Simulation summary

Crystal  Space group  System  Functional  Remark  Bulk modulus [GPa]  experiment
InCoGaF6  C2  -  HSE  -  36  -
Sr2MgPd4Sb3  P-4m2  -  PET-MAD-S 1.6 (machine-learned potential)  -  77  -
Hf3Nb2Pt  Cmmm  -  SevenNet-l3i5 (machine-learned potential)  -  145  -
K2MoF6  P-3m1  -  MACE-MPA-0 (machine-learned potential)  -  15  -
PtCu6  R-3  on the lattice of NiCu6  GGA-PBEsol  -  257  -
CrCu5  P4/mmm  -  MACE-MPA-0 (machine-learned potential)  not the ground state  126  -
Zr4MoN5  R-3m  -  PET-OMat-S (machine-learned potential)  -  247  -
La4ZnPdN4  Cmmm  -  SevenNet-0 (machine-learned potential)  -  100  -
face-centered cubic Zr  -  -  rev-vdW-DF2  -  93  Zr (hcp, P63/mmc): bulk modulus 95.3 GPa (298 K, self-consistent average of single-crystal elastic constants)
LiPrS2  R-3m  -  MACE-MPA-0 (machine-learned potential)  -  43  -
Sr2CuAuO4  C2/m  -  SevenNet-l3i5 (machine-learned potential)  -  79  -
LaCoAl6  P4/mmm  at the lattice parameters of LaCoGa6  r²SCAN  -  105  -
MgSn2Sb2  R-3m  at the lattice parameters of MgSn2As2  GGA-PBEsol  -  95  -
Cd4La3LuPd8  R-3m  -  PET-OMat-S (machine-learned potential)  -  70  -
Mg3Cu4Ga  I4/mmm  -  HSE  -  77  -
Nb5W4Ta  P4/mmm  -  r²SCAN  -  227  -
Co4Pd3Cu  Immm  -  EAM (force field)  -  170  -
KTaSe2  P6_3/mmc  -  SG4  -  67  -
Pd3Co3Ni  I4mm  -  EAM (force field)  -  177  -
TiW2NbCo8  P3m1  -  MACE-MPA-0 (machine-learned potential)  -  211  -
Pt4TiSSe9  P3m1  -  rVV10  -  48  -
ordered Sr0.5Ca0.5O2  C2  -  AM05  -  85  -
Ba4Co  Pm-3m  -  DFT-LDA  -  24  -
Ba2Pt2Pd2P3  I-4m2  -  PET-MAD-S 1.6 (machine-learned potential)  -  103  -